DFT results

DFT-r2SCAN predicts that Cl solute at the 52.2° asymmetric (3 $\bar{4}$ 0)/(2 $\bar{1}$1 10) boundary, Σ75, in FCC Cu (lowest-energy configuration found, 2.09 solute atoms/nm²) (remark: the solute changed the boundary's structure) has a closest Cl-Cu approach of 2.30 Å, an average Bader charge of the Cl solute atoms of -0.60 e and an average Voronoi volume of the Cl solute atoms of 15.4 Å3.